r2SCAN+U run on Rb8Fe2O7 (P21/c), (100) surface, ending in O over Rb finished: surface energy per unit area = 0.42 J m-2
r2SCAN run on lanarkite-type MoPb2O5, (001) surface, terminated by O over Mo finished: surface energy per unit area = 0.39 J m-2
r2SCAN run on Fe0.375Si2.625N4 (P63/m), configurationally random alloy finished: enthalpy of formation = -1.03 eV/atom
r2SCAN on a learned potential's paths run on cubic ordered W0.5Mo0.5 (Fd-3m), V_Mo migration, path: the easiest finished: activation energy for migration = 1.59 eV
r2SCAN run on triclinic IrBiBa2O6 (P-1), (100) surface, terminated by a half-occupied layer of Bi over O finished: perpendicular relaxation of the outermost bismuth atoms away from the slab's central plane = -0.23 Å
r2SCAN with HSE06 band edges run on wurtz-stannite CdLi2SiS4, N_S, Wyckoff site 2a, x = 0, y = 0.69, z = 0.34 (remark: further charges may be stable) finished: unpaired-spin count for q = +2 = 1, unpaired-spin count for q = 0 = 1, unpaired-spin count for q = -1 = 0.00
r2SCAN run on trigonal CaSr2O3 (P-3m1), (10-11) surface, terminated by a half-occupied layer of Sr over O and Ca, from the bulk band edges finished: ionization energy = 3.47 eV
r2SCAN with HSE06 band edges run on tetragonal AlInCu2S4 (I-4), V_Cu, Wyckoff 2c, x = 0, y = 0.5, z = 0.25, in the chemical potential limit that most favors the defect finished: E_form (E_F at midgap) = -0.05 eV
HSE06 run on La2Si2O7 (P1), interstitial H finished: transition level ε(-/+) measured from the VBM = 4.35 eV, transition level ε(-/+) measured down from the CBM = 1.81 eV
r2SCAN run on monoclinic ZnAgAsS3 (Cc), V_As^×, in the arsenic-rich limit finished: ΔE_f without atomic relaxation = 3.60 eV, change in net magnetic moment = 1 μ_B
r2SCAN+rVV10 run on monoclinic AgS4 (C2/m) finished: exfoliation energy = 18.4 meV/Å², E_exfol/atom = 114 meV atom⁻¹, Fermi-level DOS of the isolated layer = 0.18 per eV per atom, work function of the layer = 4.93 eV, layer thickness between outermost atomic planes = 1.60 Å
r2SCAN run on NiAs-type BiNi (P63/mmc), (10-10) surface, terminated by Bi over 2 Ni finished: direction-averaged surface stress (tensile positive) = 1.2 N/m
r2SCAN+rVV10 run on Nd2BiN (P4/nmm), (110) surface, ending in half a plane of Nd over NdBiN finished: perpendicular relaxation of the outermost neodymium atoms away from the slab's central plane = -0.31 Å
r2SCAN run on triclinic TiMg4N4 (P-1), (-221) surface, terminated by MgN (out of TiMg4N4) over Mg3TiN3 (out of TiMg4N4) and TiMg4N4 finished: position of filled surface states above the valence band edge = 0.63 eV, E_CBM − E_SS (lowest unoccupied surface state) = 0.66 eV, direction-averaged surface stress (tensile positive) = -0.8 N/m
HSE06 run on Ti2Ir2BiAs (Pm), Ti vacancy, site 1b at 0.61 0.5 0.88 finished: transition level ε(2-/-) measured from the VBM = 0.34 eV, transition level ε(2-/-) measured down from the CBM = 0.90 eV, transition level ε(3-/2-) measured from the VBM = 0.35 eV, transition level ε(3-/2-) measured down from the CBM = 0.90 eV, transition level ε(4-/3-) measured from the VBM = 0.48 eV, transition level ε(4-/3-) measured down from the CBM = 0.76 eV
r2SCAN run on Sr2InGa2 (C2/m), (010) surface, ending in Sr2InGa2 over Sr2InGa2 finished: vacuum work function = 3.18 eV
HSE06 run on powellite (MoCaO4), H_i finished: transition level ε(0/+) measured from the VBM = 3.71 eV, transition level ε(0/+) measured down from the CBM = 1.35 eV, transition level ε(-/0) measured from the VBM = 4.98 eV, transition level ε(-/0) measured down from the CBM = 0.08 eV
r2SCAN run on Ba3(BO3)2 (R-3c), (01-12) surface, ending in O over Ba finished: surface energy per unit area = 0.59 J m-2
r2SCAN+rVV10 with HSE06 band edges run on Sr2Ge2Se5 (P21/c), Sb on Se's site, site 4e at 0.1 0.09 0.94 finished: photoluminescence linewidth at room temperature for recombination of a valence-band hole with the defect in charge state -1 = 0.29 eV
r2SCAN+rVV10 run on Au2O(SeO3)2 (Pba2), self-trapped electron finished: energy gain of the trapped state over the delocalized state = 0.14 eV, level position below the CBM = 0.78 eV, distortion energy E_dist = 0.64 eV, migration barrier = 0.14 eV
r2SCAN run on monoclinic HfO2, interstitial zirconium (Zr_i) diffusion, +4 charge state (remark: this method missed its lab check) finished: migration energy barrier in the [1 0 0] direction = 2.37 eV
DD-RSH-CAM run on monoclinic Ga2O3, Se_O, 4i site at (0.16, 0, 0.61) (remark: further charges may be stable) finished: transition level ε(2+/4+) measured from the VBM = 2.27 eV, transition level ε(2+/4+) measured down from the CBM = 3.46 eV, transition level ε(0/2+) measured from the VBM = 2.71 eV, transition level ε(0/2+) measured down from the CBM = 3.02 eV
r2SCAN+rVV10 with HSE06 band edges run on GaAlSb2 (I-42d), O on Sb's site, in the growth that favours it most (remark: further charges may be stable) finished: E_f(q = +1, E_F = E_VBM) = 2.82 eV, E_f(q = 0, E_F = E_VBM) = 3.40 eV, E_f(q = -1, E_F = E_VBM) = 3.79 eV, E_f(q = -2, E_F = E_VBM) = 4.87 eV, E_f(q = -3, E_F = E_VBM) = 6.20 eV
r2SCAN run on zircon-type ZrSiO4, interstitial chlorine (Cl_i) diffusion, -1 charge state (remark: In r2SCAN a form with the displaced host atom further from the guest, or the host further rearranged, lies up to 0.5 eV below the lowest compact form; this method missed its lab check) finished: migration energy barrier in the [0 0 1] direction = 0.06 eV
r2SCAN run on tetragonal OsMg2BaH8 (P42/mmc), (101) surface, terminated by a half-occupied layer of H over H finished: surface energy per unit area = 0.90 J m-2
r2SCAN+rVV10 run on cinnabar-type HgTe, (10-12) surface, terminated by Te over Hg3Te finished: calculated surface band gap = 0.69 eV
r2SCAN run on tetragonal CuMnSrGe2 (I-4m2), (001) surface, terminated by a half-occupied layer of Sr over Ge finished: vacuum work function = 2.00 eV
r2SCAN run on orthorhombic InLa3O6 (Cmc21), (010) surface, terminated by 2 O over O and 3 La finished: position of filled surface states above the valence band edge = 0.70 eV, direction-averaged surface stress (tensile positive) = -1.1 N/m
r2SCAN with HSE06 band edges run on triclinic Sn3In4O12 (P1), F_O, 1a site (0.08, 0.59, 0.91), most favorable growth conditions for the defect (remark: further charges may be stable; Its formation energy is below zero at every Fermi level, so either the crystal takes up this defect in bulk, or a competing phase that would limit it isn't listed) finished: E_form (E_F at midgap) = -1.63 eV
r2SCAN run on orthorhombic AlZr3N (Cmcm), dilute limit of Cu doping (remark: it replaces Al) finished: ΔH_sol at saturation = 0.32 eV, change in volume on solute incorporation = -3.4 Å³ per solute atom
r2SCAN+rVV10 run on orthorhombic AgCs2Cl3 (Pnma), (001) surface, terminated by Cs over Cl finished: position of filled surface states above the valence band edge = 0.27 eV, direction-averaged surface stress (tensile positive) = -0.1 N/m
r2SCAN+rVV10 run on orthorhombic Ba(OH)2·H2O (Pmc21), (110) surface, terminated by O (out of OH) over H (out of OH) and BaH, from the bulk band edges finished: E_vac − E_CBM = 0.29 eV